Simulation summary

1. rhombohedral Rb2CaHf3O8 [#166], partner: Ru(0001): a learned potential, on a structure that it relaxed and DFT didn't MLIP work of adhesion Wad with Ru(0001) (MLIP-relaxed structure, no DFT relaxation) 0.15 J m-2